DFT results

Q: What does HSE06+D3(BJ) give for SnTeSe₄ in C2/m, monoclinic?
A: The mean atomic volume is 25 Å3/atom.